{"compound": "Mg₄MnPt₁₅", "space_group": "P4/mmm", "method": "r2SCAN", "mean atoms-in-molecules (AIM) charge on Mg [e]": 1.66, "mean atoms-in-molecules (AIM) charge on Mn [e]": 1.13, "mean atoms-in-molecules (AIM) charge on Pt [e]": -0.52}
{"compound": "ZrWMn", "space_group": "Imma", "method": "r2SCAN", "mean atoms-in-molecules (AIM) charge on Zr [e]": 1.40, "mean atoms-in-molecules (AIM) charge on W [e]": -1.01, "mean atoms-in-molecules (AIM) charge on Mn [e]": -0.39}
{"compound": "Ba₂Sr₄Bi₃F₂", "space_group": "I4/mmm", "method": "r²SCAN+rVV10", "mean atoms-in-molecules (AIM) charge on Ba [e]": 1.19, "mean atoms-in-molecules (AIM) charge on Sr [e]": 1.39, "mean atoms-in-molecules (AIM) charge on Bi [e]": -2.04, "mean atoms-in-molecules (AIM) charge on F [e]": -0.91}
{"compound": "BaAgAs", "space_group": "P-6m2", "method": "r²SCAN+rVV10", "mean atoms-in-molecules (AIM) charge on Ba [e]": 1.33, "mean atoms-in-molecules (AIM) charge on Ag [e]": -0.24, "mean atoms-in-molecules (AIM) charge on As [e]": -1.09}
{"compound": "Sr2GaSnAs", "space_group": "P21/m", "method": "r²SCAN+rVV10", "mean atoms-in-molecules (AIM) charge on Sr [e]": 1.41, "mean atoms-in-molecules (AIM) charge on Ga [e]": -0.15, "mean atoms-in-molecules (AIM) charge on Sn [e]": -1.11, "mean atoms-in-molecules (AIM) charge on As [e]": -1.57}
{"compound": "NaAuO", "space_group": "I4/mmm", "method": "r2SCAN", "mean atoms-in-molecules (AIM) charge on Na [e]": 0.87, "mean atoms-in-molecules (AIM) charge on Au [e]": 0.23, "mean atoms-in-molecules (AIM) charge on O [e]": -1.10}
{"compound": "Zr₃Ni₆Ga₂", "space_group": "Im-3m", "method": "r2SCAN", "mean atoms-in-molecules (AIM) charge on Zr [e]": 1.33, "mean atoms-in-molecules (AIM) charge on Ni [e]": -0.55, "mean atoms-in-molecules (AIM) charge on Ga [e]": -0.36}
{"compound": "Hf2Mo3Si", "space_group": "P63/mmc", "method": "r2SCAN", "mean atoms-in-molecules (AIM) charge on Hf [e]": 1.35, "mean atoms-in-molecules (AIM) charge on Mo [e]": -0.58, "mean atoms-in-molecules (AIM) charge on Si [e]": -0.97}
{"compound": "AgPd₂Br₆", "space_group": "C2/c", "method": "r²SCAN+rVV10", "mean atoms-in-molecules (AIM) charge on Ag [e]": 0.57, "mean atoms-in-molecules (AIM) charge on Pd [e]": 0.52, "mean atoms-in-molecules (AIM) charge on Br [e]": -0.27}
{"compound": "RbYMnWO6", "space_group": "P21", "method": "r²SCAN+U", "mean atoms-in-molecules (AIM) charge on Rb [e]": 0.87, "mean atoms-in-molecules (AIM) charge on Y [e]": 2.25, "mean atoms-in-molecules (AIM) charge on Mn [e]": 1.52, "mean atoms-in-molecules (AIM) charge on W [e]": 3.15, "mean atoms-in-molecules (AIM) charge on O [e]": -1.30}
{"compound": "NbIrZn₂", "space_group": "F-43m", "method": "r2SCAN", "mean atoms-in-molecules (AIM) charge on Nb [e]": 1.22, "mean atoms-in-molecules (AIM) charge on Ir [e]": -1.59, "mean atoms-in-molecules (AIM) charge on Zn [e]": 0.18}
{"compound": "Fe₄NiPt", "space_group": "Pmmm", "method": "r2SCAN", "mean atoms-in-molecules (AIM) charge on Fe [e]": 0.32, "mean atoms-in-molecules (AIM) charge on Ni [e]": -0.38, "mean atoms-in-molecules (AIM) charge on Pt [e]": -0.91}
{"compound": "LaRhN₃", "space_group": "Cmmm", "method": "r2SCAN", "mean atoms-in-molecules (AIM) charge on La [e]": 1.85, "mean atoms-in-molecules (AIM) charge on Rh [e]": 0.55, "mean atoms-in-molecules (AIM) charge on N [e]": -0.80}
{"compound": "ZrCuAuIn", "space_group": "F-43m", "method": "r2SCAN", "mean atoms-in-molecules (AIM) charge on Zr [e]": 1.61, "mean atoms-in-molecules (AIM) charge on Cu [e]": -0.53, "mean atoms-in-molecules (AIM) charge on Au [e]": -1.35, "mean atoms-in-molecules (AIM) charge on In [e]": 0.27}
{"compound": "Ta₆MoPd", "space_group": "I4/mmm", "method": "r2SCAN", "mean atoms-in-molecules (AIM) charge on Ta [e]": 0.31, "mean atoms-in-molecules (AIM) charge on Mo [e]": -0.60, "mean atoms-in-molecules (AIM) charge on Pd [e]": -1.25}
{"compound": "Na₇USe₆", "space_group": "R3", "method": "r²SCAN+rVV10", "mean atoms-in-molecules (AIM) charge on Na [e]": 0.84, "mean atoms-in-molecules (AIM) charge on U [e]": 2.03, "mean atoms-in-molecules (AIM) charge on Se [e]": -1.32}
{"compound": "Li₂TlCoO₄", "space_group": "I-42m", "method": "r²SCAN+U", "mean atoms-in-molecules (AIM) charge on Li [e]": 0.89, "mean atoms-in-molecules (AIM) charge on Tl [e]": 1.46, "mean atoms-in-molecules (AIM) charge on Co [e]": 1.63, "mean atoms-in-molecules (AIM) charge on O [e]": -1.22}
{"compound": "NaBaPdH₃", "space_group": "P6₃/mmc", "method": "r2SCAN", "mean atoms-in-molecules (AIM) charge on Na [e]": 0.82, "mean atoms-in-molecules (AIM) charge on Ba [e]": 1.34, "mean atoms-in-molecules (AIM) charge on Pd [e]": -0.54, "mean atoms-in-molecules (AIM) charge on H [e]": -0.54}
{"compound": "Sr₂BiAlTe₅", "space_group": "Cmc2₁", "method": "r²SCAN+rVV10", "mean atoms-in-molecules (AIM) charge on Sr [e]": 1.50, "mean atoms-in-molecules (AIM) charge on Bi [e]": 0.84, "mean atoms-in-molecules (AIM) charge on Al [e]": 1.95, "mean atoms-in-molecules (AIM) charge on Te [e]": -1.16}
{"compound": "Y₄InGa₃", "space_group": "Pmm2", "method": "r2SCAN", "mean atoms-in-molecules (AIM) charge on Y [e]": 1.57, "mean atoms-in-molecules (AIM) charge on In [e]": -1.55, "mean atoms-in-molecules (AIM) charge on Ga [e]": -1.57}
{"compound": "Ti₆VRu₅", "space_group": "Immm", "method": "r2SCAN", "mean atoms-in-molecules (AIM) charge on Ti [e]": 1.36, "mean atoms-in-molecules (AIM) charge on V [e]": 0.23, "mean atoms-in-molecules (AIM) charge on Ru [e]": -1.68}
{"compound": "Cs₃RbAu₂As₂", "space_group": "Pm", "method": "r²SCAN+rVV10", "mean atoms-in-molecules (AIM) charge on Cs [e]": 0.71, "mean atoms-in-molecules (AIM) charge on Rb [e]": 0.75, "mean atoms-in-molecules (AIM) charge on Au [e]": -0.55, "mean atoms-in-molecules (AIM) charge on As [e]": -0.89}
{"compound": "K₄CoO₄", "space_group": "P4₂/nmc", "method": "r²SCAN+U", "mean atoms-in-molecules (AIM) charge on K [e]": 0.82, "mean atoms-in-molecules (AIM) charge on Co [e]": 1.66, "mean atoms-in-molecules (AIM) charge on O [e]": -1.24}
{"compound": "Y₆Rh₅Pd", "space_group": "Cmmm", "method": "r2SCAN", "mean atoms-in-molecules (AIM) charge on Y [e]": 1.62, "mean atoms-in-molecules (AIM) charge on Rh [e]": -1.65, "mean atoms-in-molecules (AIM) charge on Pd [e]": -1.45}